DFT results

intermediate of HF/H₃O⁺-mediated Sc-O bond scission in ScCl₂(H₂O)-OSc(OH)₂(H₂O), a cluster model of Sc₂O₃, in aqueous solution, 3 further explicit waters, etchant at 1 mol/L, its parts already together, a path on which the metal first binds the new group; at this point: with the bond whole and a new group other than water on the metal | B3LYP-D4/C-PCM | Sc-O distance (bond to the leaving group) 2.119 Å | Sc-F distance (new bond) 1.956 Å | angle between the new bond and the bond to the leaving group 96 degrees